ilmenite-type O3SnZn, uniaxial [0001] strain of +3.6%
functional: WC
remark: without LO-TO splitting
highest optical phonon frequency at Γ: 589 cm^-1

molybdenum aluminum boride MoAlB4 (P6/mmm)
functional: HSE12s
remark: without LO-TO splitting
highest optical phonon frequency at Γ: 924 cm^-1

CuHgNaS4Sn (I-4), constrained to the AgCuHgSnS4 lattice
functional: DFT (r2SCAN)
remark: without LO-TO splitting
highest optical phonon frequency at Γ: 352 cm^-1

NaZrAsO5 (C2/c)
functional: DFT (r2SCAN)
remark: without LO-TO splitting
highest optical phonon frequency at Γ: 920 cm^-1

lutetium silicide LuSi (Cmcm)
functional: DFT (r2SCAN)
remark: without LO-TO splitting
highest optical phonon frequency at Γ: 361 cm^-1

TlGeI3 (R-3), on the lattice of TlSnI3
functional: HISS
remark: without LO-TO splitting
highest optical phonon frequency at Γ: 181 cm^-1

SrIr2As2 (I4/mmm)
functional: PET-MAD-S 1.6 (machine-learned potential)
remark: without LO-TO splitting
highest optical phonon frequency at Γ: 254 cm^-1

CaLi2Zn2 intermetallic (I4/mmm), constrained to the CaCu2Zn2 lattice
functional: DFT-PBEsol
remark: without LO-TO splitting
highest optical phonon frequency at Γ: 452 cm^-1

AlSe3TeTlZn (P1)
functional: PET-MAD-S 1.6 (machine-learned potential)
remark: without LO-TO splitting
highest optical phonon frequency at Γ: 345 cm^-1

K2MnI5Br (I4mm)
functional: PET-OMat-S (machine-learned potential)
remark: without LO-TO splitting
highest optical phonon frequency at Γ: 234 cm^-1

Zn3SeTe2 (P63mc)
functional: DFT-PBEsol
remark: without LO-TO splitting
highest optical phonon frequency at Γ: 229 cm^-1

TiNbNi2Zn2 intermetallic (P-3m1), uniaxial [1-100] strain of +1%
functional: DFT (r2SCAN)
remark: without LO-TO splitting
highest optical phonon frequency at Γ: 320 cm^-1

hafnium nickel silicide HfNi2Si2 (I4/mmm), under 10 GPa
functional: hybrid DFT (HSE06)
remark: without LO-TO splitting
highest optical phonon frequency at Γ: 548 cm^-1

FNaRb2Te (P4/mmm)
functional: DFT-PBEsol
remark: without LO-TO splitting
highest optical phonon frequency at Γ: 218 cm^-1

barium magnesium silicide BaMgSi3 (I-4m2)
functional: PET-OMAD-S (machine-learned potential)
remark: doubtful: it relaxed to a cell whose proportions differ from the given one's by over 8%; without LO-TO splitting
highest optical phonon frequency at Γ: 335 cm^-1

LaNiIn2Si (Imm2)
functional: DFT (r2SCAN)
remark: without LO-TO splitting
highest optical phonon frequency at Γ: 313 cm^-1